First-principles data

With PBEsol, we obtain for HfPd9Ga2 (space group P4/mmm) (on the lattice of HfPd9Sn2) a DOS within ~0.4 eV of E<sub>F</sub> of 0.654 states/eV per atom, a VRH shear modulus G of 51.68 GPa, a Hill-averaged Young's modulus of 137.9 GPa, an elastic stiffness coefficient c<sub>11</sub> of 186.0 GPa, an elastic stiffness coefficient c<sub>12</sub> of 119.6 GPa and an elastic stiffness coefficient c<sub>13</sub> of 116.8 GPa.
With SevenNet-0 (machine-learned potential), we obtain for Pd<sub>2</sub>AgY<sub>3</sub>Si<sub>2</sub>Ge (space group Amm2) ([100] axis strained uniaxially by +1%) a mean atomic volume of 19.6 Å³/atom.
Calculations on TaFeCa<sub>2</sub>O<sub>6</sub> (space group P4/mmm) with r2SCAN yield a DOS within ~0.2 eV of E<sub>F</sub> of 0.121 states/eV per atom and an electron spin polarization in an energy window around E<sub>F</sub> of -60.71 %.
With r2SCAN, we obtain for SiN2 (space group Pa-3) (+1.2% uniaxial strain along [001]) a CBM effective mass of 0.63 m_0.